[SCAN] CuAuMnGeSe₄ (I4̄, #82) (remark: doubtful: it includes the strain energy of another functional's geometry): formation energy per atom = -0.3 eV atom⁻¹
[GGA-PBEsol] Au₆Sb₃Te₂Se (Cm, #8): formation energy per atom = 0.0 eV atom⁻¹
[r2SCAN+SOC] Rb2LaBiTe4 (P2/m): formation energy per atom = -1.2 eV atom⁻¹
[SOGGA] Ca₆AgAuAl₄ (I4/mmm, #139) (remark: doubtful: it includes the strain energy of another functional's geometry): formation energy per atom = -0.3 eV atom⁻¹
[WC] La₂InSi (Amm2, #38) (remark: doubtful: it includes the strain energy of another functional's geometry): formation energy per atom = -0.6 eV atom⁻¹
[HSE] ZrFeNiSi₂ (I4̄m2, #119): formation energy per atom = -0.6 eV atom⁻¹
[r²SCAN] half-Heusler ScPdBi (F4̄3m, #216): formation energy per atom = -0.9 eV atom⁻¹
[AM05] ordered Mg₀.₂₅Cd₀.₇₅Te₀.₅S₀.₅ (Fmm2, #42): formation energy per atom = -0.6 eV atom⁻¹
[PET-MAD-S 1.6 (machine-learned potential)] Zr₄N₃ (I4/mmm, #139): formation energy per atom = -1.8 eV atom⁻¹
[GGA-PBEsol] BaPdO₃ (Pm3̄m, #221): formation energy per atom = -1.4 eV atom⁻¹
[DFT-LDA] ZrTi₂Ni₃Si₃ (P3m1, #156) (remark: doubtful: it includes the strain energy of another functional's geometry): formation energy per atom = -0.9 eV atom⁻¹
[r2SCAN+D3(BJ)] ordered Ba₀.₅Ca₀.₅HOAt (Cm, #8): formation energy per atom = -2.0 eV atom⁻¹
[DFT-LDA] CaHfIr (P4/nmm, #129): formation energy per atom = -0.6 eV atom⁻¹
[rSCAN] YTiS (P4/nmm, #129) (remark: doubtful: it includes the strain energy of another functional's geometry): formation energy per atom = -1.4 eV atom⁻¹
[DFT-LDA] MgYCu₂Si₂ (P3̄m1, #164): formation energy per atom = -0.5 eV atom⁻¹
[r²SCAN] HfSi₃CGe₃ (Pmm2, #25): formation energy per atom = 0.1 eV atom⁻¹
[SevenNet-0 (machine-learned potential)] TiTaSi₃C₅ (P3m1, #156): formation energy per atom = -0.2 eV atom⁻¹
[r2SCAN+D3(BJ)] YHf2TaO8 (I-4m2): formation energy per atom = -3.3 eV atom⁻¹
[HSE] Hf2MoSiC4 (P3m1): formation energy per atom = 0.1 eV atom⁻¹
[r²SCAN] ordered Cd₀.₅Hg₀.₂₅Zn₀.₂₅Te (P3m1, #156): formation energy per atom = -0.5 eV atom⁻¹
[SCAN] SnHfSi₂O₈ (Cmmm, #65): formation energy per atom = -2.8 eV atom⁻¹
[GGA-PBEsol] NbW₂Ir₃ (P4/mmm, #123): formation energy per atom = -0.4 eV atom⁻¹
[WC] SrPd₂In (P6₃/mmc, #194) (remark: doubtful: it includes the strain energy of another functional's geometry): formation energy per atom = -0.6 eV atom⁻¹
[DFT-LDA] ordered HfTa₁.₅Nb₀.₅C₃ (P3̄m1, #164) (remark: doubtful: it includes the strain energy of another functional's geometry): formation energy per atom = -0.8 eV atom⁻¹
[GGA-PBEsol] YIrP₂ (I4̄m2, #119): formation energy per atom = -1.1 eV atom⁻¹
[BEEF-vdW] Rb₂AuAgSe₂ (C2/m, #12): formation energy per atom = -0.8 eV atom⁻¹
[SCAN] BaIrBr₆ (R3̄m, #166) (remark: doubtful: it includes the strain energy of another functional's geometry): formation energy per atom = -1.2 eV atom⁻¹
[r²SCAN] CuAg₂Al (I4/mmm, #139): formation energy per atom = 0.0 eV atom⁻¹
[GGA-PBEsol] Hf2CS (R-3m): formation energy per atom = -1.3 eV atom⁻¹
[PBEsol+D3(BJ)] ordered Mg₀.₇₅Hg₀.₂₅Se (R3̄m, #166) (remark: doubtful: it includes the strain energy of another functional's geometry): formation energy per atom = -1.0 eV atom⁻¹
[r2SCAN+D3(BJ)] NaLaTe₂ (R3̄m, #166): formation energy per atom = -1.7 eV atom⁻¹
[r²SCAN] BaO₄I₂ (Ccce, #68): formation energy per atom = -1.1 eV atom⁻¹